First-principles data

PBEsol predicts that CsRbNa2Cu2P2 [Pm] has an enthalpy of formation of -0.3 eV per atom.

PBEsol predicts that BaFe2Se4 [I4/m] (remark: not the ground state; doubtful) has an enthalpy of formation of -0.7 eV per atom.

r²SCAN gives CaLaCo4P4 [P4/mmm] an enthalpy of formation of -0.9 eV per atom.

vdW-DF gives NbVMoSi2 [Cmmm] (remark: doubtful: it includes the strain energy of another functional's geometry) an enthalpy of formation of -0.3 eV per atom.